SOGGA run on MnP-type PdGe [Pnma], (110) surface, 9.1 Å film finished: WF = 4.42 eV
HSE06 run on Al₅Fe₄Ni(110) slab [P4/mmm, #123], 8.1 Å film (remark: doubtful) finished: WF = 4.56 eV